Calculated properties

- strontium monosulfide (No. 225), on the lattice of SrSe: DFT (PBEsol) bulk modulus 32 GPa [measured: unstrained SrS (Fm-3m): bulk modulus 58 GPa]
- CuGaBr4 (C2/m): DFT-LDA bulk modulus 35 GPa
- MgCoTe4 (No. 14): SevenNet-0 (machine-learned potential) bulk modulus 55 GPa
- gallium monophosphide (No. 186), on the lattice of GaAs: DFT-LDA bulk modulus 50 GPa [measured: unstrained GaP (cubic, F-43m): bulk modulus 89 GPa]
- CuZn2O3 (Cm): MACE-MPA-0 (machine-learned potential) bulk modulus 123 GPa
- In2YAlN4 (No. 6): PET-OMAD-S (machine-learned potential) bulk modulus 137 GPa
- antiperovskite Ca3PbO: PBE+D3(BJ) bulk modulus 54 GPa
- MnRu3 (No. 47): MACE-MPA-0 (machine-learned potential) bulk modulus 249 GPa